* ZnO (#186), (10-10) IDB*: HSE06 on r2SCAN geometries (remark: not checked against measurements) fault energy per unit area 151 mJ/m²
* InAs (F-43m), antiphase boundary on (110), after sliding sideways from the ideal structure, under 2% compressive biaxial strain in the plane: HSE06 on r2SCAN geometries (remark: not checked against measurements) fault energy per unit area 463 mJ/m²
* AlN (#216), ISF lying in the (111) plane: DFT-r2SCAN fault energy per unit area -165 mJ/m², unrelaxed fault energy -158 mJ/m²
* ZnS (#216), (111) coherent twin boundary, rotation twin, n = 10×10²⁰ cm⁻³: LDA on r2SCAN geometries (remark: not checked against measurements) fault energy per unit area 12.1 mJ/m²
* intrinsic fault in the (111) stacking of a random fcc Al0.917Si0.083 alloy, segregation-free: RPBE on r2SCAN geometries (remark: the same calculation in r2SCAN missed its lab check) γ_SF 94.2 mJ/m²
* TiAl (P4/mmm), coherent twin boundary on (111): LDA on r2SCAN geometries (remark: not checked against measurements) fault energy per unit area 70.3 mJ/m²
* GaSb (#216), shifted (110) antiphase boundary, after a lateral shift from the ideal structure: DFT-r2SCAN (remark: not checked against measurements) fault energy per unit area 551 mJ/m²
* Re (#194), growth-type intrinsic stacking fault (I1) on (0001), stretched by 3% perpendicular to the plane, with the work term for that constant stress included: PBEsol on r2SCAN geometries (remark: not checked against measurements) fault energy per unit area 72.6 mJ/m²
* GaP (#216), (111) coherent twin boundary, rotational twin, free-hole concentration 2×10²⁰ cm⁻³: LDA on r2SCAN geometries (remark: not checked against measurements) fault energy per unit area 16.8 mJ/m²
* intrinsic stacking fault on (111) in a random diamond-cubic Ge0.917Sn0.083 alloy, segregation-free: PBEsol on r2SCAN geometries (remark: the same calculation in r2SCAN missed its lab check) γ_SF 66.8 mJ/m²
* GaAs (#216), antiphase boundary with (110) as its boundary plane, translated parallel to the fault from the ideal position, 10×10²⁰ conduction electrons per cm³: DFT-r2SCAN (remark: not checked against measurements) fault energy per unit area 450 mJ/m²
* AlAs (#216), antiphase boundary with (110) as its boundary plane, translated parallel to the fault from the ideal position, 2×10²⁰ conduction electrons per cm³: LDA on r2SCAN geometries (remark: not checked against measurements) fault energy per unit area 881 mJ/m²
* Ni3Ga (#221), antiphase boundary with (001) as its boundary plane, displacement vector 1/2[110]: DFT-r2SCAN (remark: this method missed its lab check) fault energy per unit area -14.6 mJ/m²
* the intrinsic stacking fault on (111) in a random fcc Ag0.917Mg0.083 alloy, without segregation: PBEsol on r2SCAN geometries (remark: the same calculation in r2SCAN missed its lab check) γ_SF 17.0 mJ/m²
* InSb (#216), (111) coherent twin boundary, rotation-type twin, biaxially compressed by 2% in the fault plane: DFT-r2SCAN (remark: not checked against measurements) fault energy per unit area 13.1 mJ/m²
* InN (#186), growth-type intrinsic stacking fault (I1) on (0001), 2% biaxial compressive strain in the plane: HSE06 on r2SCAN geometries (remark: not checked against measurements) fault energy per unit area 38.9 mJ/m²
* Au (#225), ISF lying in the (111) plane: LDA on r2SCAN geometries fault energy per unit area 33.2 mJ/m²
* SiC (#186), (6,2) DSSF on (0001), 4H polytype, Zhdanov notation read towards the Si face, free-electron concentration n = 10×10²⁰ cm⁻³: LDA on r2SCAN geometries (remark: not checked against measurements) fault energy per unit area -177 mJ/m²
* C (#227), (111) coherent twin boundary: PBEsol on r2SCAN geometries (remark: not checked against measurements) fault energy per unit area 98.2 mJ/m²
* Ge (#227), (111) coherent twin boundary, 2% biaxial compressive strain in the plane: HSE06 on r2SCAN geometries (remark: not checked against measurements) fault energy per unit area 22.4 mJ/m²
* GaN (P63mc), I3 (T2) stacking fault on (0001): PBEsol on r2SCAN geometries (remark: not checked against measurements) fault energy per unit area 40.7 mJ/m²
* FeAl (Pm-3m), antiphase boundary on (110), with a shift of 1/2[1-11]: LDA on r2SCAN geometries (remark: the same calculation in r2SCAN missed its lab check) fault energy per unit area 293 mJ/m²
* CdS (#186), (10-10) IDB*, 2% biaxial in-plane compression, following lateral sliding out of the ideal configuration: DFT-r2SCAN (remark: not checked against measurements) fault energy per unit area 119 mJ/m²
* Sc (#194), (10-11) coherent twin boundary: RPBE on r2SCAN geometries (remark: not checked against measurements) fault energy per unit area 94.3 mJ/m²
* Rh (#225), ISF lying in the (111) plane, 2% biaxial tensile strain in the plane: PBEsol on r2SCAN geometries (remark: not checked against measurements) fault energy per unit area 179 mJ/m²
* the intrinsic stacking fault on (111) in a random fcc Ag0.5Pd0.5 alloy, without segregation: DFT-r2SCAN (remark: this method missed its lab check) γ_SF 56.9 mJ/m²
* InP (F-43m), intrinsic stacking fault on (111), with 2×10²⁰ free electrons per cm³: PBEsol on r2SCAN geometries (remark: not checked against measurements) fault energy per unit area 21.1 mJ/m²
* Al (#225), (111) coherent twin boundary: PBEsol on r2SCAN geometries (remark: not checked against measurements) fault energy per unit area 54.5 mJ/m²
* BN (#186), (10-10) IDB*: PBEsol on r2SCAN geometries (remark: not checked against measurements) fault energy per unit area 825 mJ/m²
* Cu3Pt (Pm-3m), antiphase boundary on (001), with a shift of 1/2[110]: RPBE on r2SCAN geometries (remark: the same calculation in r2SCAN missed its lab check) fault energy per unit area -13.8 mJ/m²
* AlSb (#216), antiphase boundary with (110) as its boundary plane, 2×10²⁰ h⁺/cm³ in the valence band: PBEsol on r2SCAN geometries (remark: not checked against measurements) fault energy per unit area 374 mJ/m²
* ZnTe (F-43m), antiphase boundary on (110), with 10×10²⁰ free electrons per cm³: PBEsol on r2SCAN geometries (remark: not checked against measurements) fault energy per unit area 721 mJ/m²